First-principles data

compound  symmetry  case  functional  net spin moment [Bohr magnetons per atom]
CuMnSb  I-4m2  +1% (001) biaxial strain  DFT (PBE)  0.0
CoFe2Pt4Ni5  Pmm2  -  DFT-LDA  1.0
Sr2IrNiO6  I4/m  -  DFT (PBE)  0.5
Ba4Zr3MnO12  P4/mmm  -  DFT (r2SCAN)  0.2